Compound  Symmetry  Theory  Remark  ΔH_mix from the I4/mmm end members Si and Sn [meV/atom]
SnSi3  Fmm2, no. 42  DFT (PBEsol)  doubtful: it includes the strain energy of another functional's geometry  87.61
Sn3Si  Fmm2, no. 42  hybrid DFT (HSE06)  doubtful: it includes the strain energy of another functional's geometry  92.98